First-principles data

Crystal & Space group & Case & Theory & Remark & Result \\
\hline
bare GaN(10-10) & - & C atom (in C3H7O; bonded to 3 H and C; C-C 1.53 Å) of reacted iPrOH (split into C3H7O (on Ga) and H (on N)), coverage 1.01 per nm² & r²SCAN on r²SCAN+rVV10 geometries & other products may be lower & ground-state partial charge on C from Bader analysis -0.03 e; final-state Bader charge of C, including the core-hole charge -1.11 e; Bader electrons gained by the adsorbate upon core-hole creation (overestimates the charge transfer) 0.15 \\
amorphous phase of In-Ga-Zn-O with 4:1:1 cation stoichiometry & - & In atom (bonded to 6 O; 3.89 Å from the defect) at an O vacancy (charge +2; the missing O was bonded to 3 In and 1 Ga; nearest metals Ga at 2.3 Å, In at 2.6 Å, In at 2.6 Å, In at 2.6 Å and Zn at 2.7 Å) & HSE06 on r²SCAN geometries & such values missed their lab check, which had only other elements; a learned potential made the glass & indium-115 quadrupolar coupling C_Q -278 MHz \\
amorphous HfO$_2$ with an unpassivated surface & - & ligand transfer O* + MoF6 → O-MoF5* + F*, which hands F to a top Hf atom (originally bonded to 5 O), A = 1.19 nm² per surface cell & rev-vdW-DF2//r²SCAN+rVV10 & not checked against measurements; one patch of a glass that a learned potential made & adsorption energy of the reactant in the initial state, negative when bound -2.38 eV; E(product) − E(separated reactants) -2.86 eV; reaction energy ΔE = E(product) − E(separated reactants), most favorable site found -3.02 eV \\
the reaction AlI3* → AlI2* + I* on Al-terminated Al3Ti(110) precovered with 17.1 Al per nm² & - & 1.4 nm² cell & r²SCAN+rVV10//rev-vdW-DF2 & the same calculation in rev-vdW-DF2 missed its lab check on clean surfaces' barriers; the top lies below the separated reactants or products & energy of the activated complex relative to the reactant in the gas phase -1.46 eV; transition-state energy relative to that on the clean surface, both referenced to the gas phase 1.01 eV \\
vacant Al site near the boundary between Al$_2$O$_3$ and Al$_{0.25}$Ga$_{0.75}$N(0001) & - & depth 6.0 Å in Al$_{0.25}$Ga$_{0.75}$N, interface 1 = Ga-polar (0001) Al$_{0.25}$Ga$_{0.75}$N meeting Al$_2$O$_3$, 4 N nearest neighbours & TASK & one site in one model; a broken-symmetry spin state; the same calculation in HSE06 missed its lab check & U_eff (q = 0) 0.86 eV \\
a 4-atom Pd cluster on bare RuO2(110) & - & lowest flat-lying form & DFT-PBEsol & the slab's magnetism may be an artefact & minimum Pd–Pd distance within the cluster 2.51 Å; nearest-neighbor distance to a surface O atom 2.06 Å; overall charge state of the cluster from Bader charge analysis 0.88 e; sum of the Hirshfeld spin moments of the cluster atoms 0.0 Bohr magnetons; E$_{adh}$ (vs. isolated cluster at its as-adsorbed geometry, positive if bound) 6.48 eV \\
HfF$_4$ in the amorphous phase & - & ligand transfer F* + SnCl4 → Cl* + SnFCl3, which hands Cl to a top Hf atom (originally bonded to 6 F), A = 1.39 nm² per surface cell & r²SCAN+rVV10 & one site of one small amorphous model & d(Cl–Hf) of the new bond in the product 2.32 Å \\
[Ti(NH$_3$)(OH)(H$_2$O)$_4$]²⁺ complex in water & - & S = 1/2 state in an octahedral environment & B3LYP-D4/C-PCM with no outer waters & - & O–H bond length for the most positively charged H 0.972 Å; ZPVE 387.1 kJ mol⁻¹; number of atoms coordinated to Ti 6 \\
Sn_2 on β-Si$_3$N$_4$(10$\bar{1}$0) (4.5 NH$_2$ nm⁻² and 4.5 NH nm⁻²) & - & most stable structure located, not reacted with the substrate & DFT-PBEsol & the same calculation in r2SCAN+rVV10 missed its lab check; may include a change of the surface itself & binding energy per atom relative to isolated adatoms (positive = bound) 0.87 eV; dissociation energy for loss of one atom as an isolated adatom 1.74 eV \\
alpha-Al2O3 & R-3c & Hf on Al's site next to a vacancy of O, charge -1, spin 1, about C1 symmetry, nucleus: Hf with 5 O at 2.09 to 2.40 Å, part of the defect and with the most spin & r²SCAN on HSE06 geometries & the ground state is unsure & site spin magnetisation (Voronoi-cell integration) 0.967 electrons \\
indium gallium zinc oxide (InGaZnO$_4$) & #10 & $\mathrm{Li_{Zn}}$-$\mathrm{W_{In}}$ pair, Ga and Zn ordered in rows, charge 0, spin 1, on the In site with 6 O at a mean 2.19 Å, about C1 symmetry, nucleus: Li with 4 O at 1.96 to 2.05 Å, part of the defect, 3.51 Å from the atom with the most spin & PBEsol on HSE06 geometries & sensitive to the k-mesh & ⁷Li isotropic hyperfine coupling constant -0.04 MHz; anisotropic ⁷Li hyperfine constant b (A∥ = a + 2b) 0.59 MHz; ⁷Li quadrupolar coupling constant C$_Q$ -0.07 MHz; site spin magnetisation (Voronoi-cell integration) 0.001 electrons \\
amorphous In-Ga-Zn oxide (In:Ga:Zn = 5:1:6) & - & O atom (bonded to 2 In, 1 Ga and 1 Zn; 3.08 Å from the defect) at an O vacancy holding one H (charge -1; as H on metal; the missing O was bonded to 3 In and 1 Ga; nearest metals In at 2.2 Å, In at 2.6 Å, Ga at 2.7 Å, In at 2.8 Å and In at 3.3 Å) & HSE06 on r²SCAN geometries & such values missed their lab check; a learned potential made the glass; it may ionize in a larger cell; metals trap two of the electrons, and in HSE06 such forms are almost never as stable as charge +1 & C_Q (e²qQ/h) of ¹⁷O 1.82 MHz \\
*Al(N(CH$_3$)$_2$)3F → *Al(N(CH$_3$)$_2$)3 + *F on RuAl(110) (Al/Ru termination) & - & - & rev-vdW-DF2 & a much lower path may exist & stretched Al-F bond length in the TS geometry (bond breaking) 2.43 Å; magnitude of the TS imaginary frequency with the slab atoms held fixed 86 1/cm; net charge on the adsorbate at the saddle point (Bader partitioning) -0.80 e; zero-point energy contribution to the forward activation barrier -0.10 eV \\
amorphous SiO$_2$ slab bearing 4.1 OH per square nanometer of surface & - & band of the O-H stretch of hydrogen-bonded OH bonded to Si (one mode per cell) at the reacting site before the step O-H* + O-HfI3* → (O)2HfI2* + HI (earlier: HfI4 binds at O-H and loses I as HI), A$_{cell}$ = 1.5 nm² & DFT-PBEsol & not checked against measurements; one small patch, and a learned potential made the glass & IR intensity per cell from the dynamic dipole normal to the surface 47 km/mol \\
wurtzite AlN & P63mc & Ca on Al's site next to Hf on Al's site, charge +1, spin 1/2, about C1 symmetry, nucleus: N with 4 Al at 1.85 to 1.90 Å, 2.78 Å from the atom with the most spin & DFT-HSE06 & - & principal component of A(¹⁴N) with the smallest absolute value 0.35 MHz; ¹⁴N A-tensor eigenvalue of intermediate magnitude 0.37 MHz; ¹⁴N hyperfine A-tensor eigenvalue with the largest absolute value 9.59 MHz; core-polarization contribution to the ¹⁴N isotropic hyperfine coupling constant -2.91 MHz \\
Mo(110)-(2×1) with 0.5 ML of O in threefold hollow sites & - & C atom (in C8H21N2Si; bonded to 3 H and C; one of 4 alike) of reacted SiH2(NEt2)2 (split into C8H21N2Si (on O) and H (on Mo)), at a coverage of 0.55/nm² & r²SCAN ΔSCF on r²SCAN+rVV10 geometries & its lab check passed, but had no case like this; other products may be lower; the hole is probably overscreened in this small cell & C 1s BE (vs. E$_F$, one-point calibration to experiment) 285.00 eV \\